Computed values

Rb2Mg2O3 (space group P21/c) by DFT (r2SCAN) → 4p-projected electron count per Rb site in the occupied bands 6.0, occupied Rb 4p band center relative to the valence band maximum -9.76 eV, 2p-projected electron count per O site in the occupied bands 5.5, occupied O 2p band center relative to the valence band maximum -1.13 eV
La2RhP (space group Amm2) by DFT (r2SCAN) → 3p-projected electron count per P site in the occupied bands 3.8, mean energy of the filled phosphorus 3p states measured from the Fermi level -2.78 eV
ReBr3 (rhenium tribromide) (space group R-3m) by r²SCAN+rVV10 → 5d-projected electron count per Re site in the occupied bands 5.4, occupied Re 5d band center relative to the valence band maximum -3.40 eV, 4p-projected electron count per Br site in the occupied bands 5.2, occupied Br 4p band center relative to the valence band maximum -2.94 eV
C16H15F3N2S (space group P-1) by r²SCAN+rVV10 → 3p-projected electron count per S site in the occupied bands 4.4, occupied S 3p band center relative to the valence band maximum -1.12 eV, 2p-projected electron count per F site in the occupied bands 5.1, occupied F 2p band center relative to the valence band maximum -6.20 eV
NdMnGe (space group P4/nmm) by DFT (r2SCAN) → 5d-projected electron count per Nd site in the occupied bands 2.3, mean energy of the filled neodymium 5d states measured from the Fermi level -1.92 eV, 3d-projected electron count per Mn site in the occupied bands 5.5, mean energy of the filled manganese 3d states measured from the Fermi level -3.43 eV, 4s-projected electron count per Ge site in the occupied bands 1.4, mean energy of the filled germanium 4s states measured from the Fermi level -8.82 eV
Y3Mg3PdPtCu (space group P-6) by DFT (r2SCAN) → 4d-projected electron count per Y site in the occupied bands 2.2, mean energy of the filled yttrium 4d states measured from the Fermi level -2.09 eV, 4d-projected electron count per Pd site in the occupied bands 9.4, mean energy of the filled palladium 4d states measured from the Fermi level -3.38 eV, 5d-projected electron count per Pt site in the occupied bands 9.1, mean energy of the filled platinum 5d states measured from the Fermi level -3.60 eV
CsK2AgO2 (space group I4/mmm) by r²SCAN+rVV10 → 5p-projected electron count per Cs site in the occupied bands 5.9, occupied Cs 5p band center relative to the valence band maximum -9.37 eV, 3p-projected electron count per K site in the occupied bands 6.0, occupied K 3p band center relative to the valence band maximum -13.18 eV, 4d-projected electron count per Ag site in the occupied bands 9.6, occupied Ag 4d band center relative to the valence band maximum -3.82 eV
Ca3BiAs (space group Pmmn) by r²SCAN+rVV10 → 6s-projected electron count per Bi site in the occupied bands 1.8, occupied Bi 6s band center relative to the valence band maximum -9.89 eV, 6p-projected electron count per Bi site in the occupied bands 4.9, occupied Bi 6p band center relative to the valence band maximum -1.27 eV, 4s-projected electron count per As site in the occupied bands 1.8, occupied As 4s band center relative to the valence band maximum -9.80 eV